| Crystal | Case | Functional | La-N distance (centre to ligand) [Å] | Intrinsic atomic orbital charge on the central La [e] | Bader charge on the central La [e] |
|---|---|---|---|---|---|
| gaseous La(hmds)3 | hmds: bis(trimethylsilyl)amido | PBE0-D3(BJ) | 2.337 | 1.21 | 2.10 |